We ran PET-OMat-S (machine-learned potential) on SrCaMgGa7 (No. 25) (superlattice with a 1 + 1 repeat) and found that its average volume per atom is 21.7 Å3/atom.

When ordered GaAs0.25P0.25Sb0.5 (No. 12) (superlattice with a 1 + 1 repeat) is calculated with r²SCAN-L, the calculated band gap E_g is 0.00 eV.

We ran HSE06 on Ag2ScAlO4 (No. 10) (superlattice with a 3 + 3 repeat) and found that its reciprocal of the direction-averaged inverse hole effective mass is 1.376 m₀.

We ran LDA on Sc4Co3Ga (P4/mmm) and found that its calculated band gap E_g is 0.00 eV.

We ran SevenNet-l3i5 (machine-learned potential) on CoPdMnNi (No. 160) (superlattice with a 1 + 1 repeat) and found that its compression modulus is 154 GPa.

When Sr2La2CoRh (C2/m) (2 + 2 superlattice) is calculated with BEEF-vdW, the average volume per atom is 32.7 Å3/atom.

When Mo4AlRuN2 (No. 187) (superlattice with a 1 + 1 repeat) is calculated with r2SCAN, the formation enthalpy is -0.27 eV atom⁻¹.

When Fe3CoAl2In2 (No. 99) (superlattice with a 2 + 2 repeat) is calculated with PBEsol, the magnetic moment is 0.48 Bohr magnetons per atom.

When PtNi4 (No. 87) is calculated with LDA, the average DOS within approximately ±0.4 eV of the Fermi level is 1.529 states/eV per atom, the spin polarisation in the vicinity of the Fermi level is -55.40 % and the largest atomic spin magnetic moment is 0.671 μ_B.

When Zn2VSe2S2 (No. 81) (superlattice with a 2 + 2 repeat) is calculated with PBEsol, the average volume per atom is 21.7 Å3/atom.

We ran PBEsol on ordered Mo1.5W1.5Si (No. 155) (superlattice with a 1 + 1 repeat) and found that its compression modulus is 282 GPa.

We ran LDA on Cu3Sn (No. 194) and found that its average DOS within approximately ±0.4 eV of the Fermi level is 0.267 states/eV per atom.